Simulation summary

CoPd [R-3m], at a pressure of 6 GPa by DFT (LDA) → orbital moment of the most magnetic element 0.111 μB
Zr2Co3Ni [R-3m] by DFT (r2SCAN) → density of states within about 0.2 eV of the Fermi level 1.219 states/eV per atom
B11 TiAu, (001) in-plane biaxial strain of +1% by hybrid DFT (HSE06) → density of states within about 0.2 eV of the Fermi level 0.399 states/eV per atom, mean Fermi velocity 5.697 10⁵ m/s
Co3Ni [I4/mmm] by MS-B86bl → density of states within about 0.2 eV of the Fermi level 0.768 states/eV per atom, spin polarisation near the Fermi level -62.03 %, largest spin moment on one atom 1.884 μB